DFT results

* fcc Al (110) deposited on monoclinic InTaO₄ (010), lattice match 2: r2SCAN+rVV10 shortest film–substrate distance 1.81 Å, interface dipole potential step ΔV 0.751 eV
* hexagonal BN (0001)/rock-salt KI (100) heterointerface: r2SCAN+rVV10 with HSE06 band edges valence band offset of the film with respect to the substrate -0.998 eV, conduction band offset of the film with respect to the substrate -0.192 eV
* MoTeSe on MoTeS: r2SCAN+rVV10 interlayer adhesion energy 17.8 meV/Å^2, van der Waals gap 3.39 Å, potential step due to the interface dipole -0.0890 eV
* trigonal La₂O₃ (0001) deposited on hexagonal SrIn₂P₂ (0001): r2SCAN+rVV10 work of separation 0.497 J m⁻², shortest film–substrate distance 2.17 Å, interface dipole potential step ΔV -2.35 eV
* skutterudite IrAs₃ (100)/cubic TiPtSn (100) heterointerface, lattice match 2: r2SCAN+rVV10 with HSE06 band edges valence band offset of the film with respect to the substrate 0.815 eV, conduction band offset of the film with respect to the substrate 0.338 eV
* MoS2 on Mo0.25W0.75S2: r2SCAN+rVV10 with HSE06 band edges conduction band offset of the top layer with respect to the bottom layer -0.258 eV
* orthorhombic MgB₇ (001) deposited on hexagonal MoTe₂ (0001): r2SCAN+rVV10 work of separation 0.481 J m⁻², shortest film–substrate distance 2.82 Å, interface dipole potential step ΔV -0.215 eV
* B₂MgO₄ (Pbcn): DFT (r2SCAN) volume 9.7 A^3/atom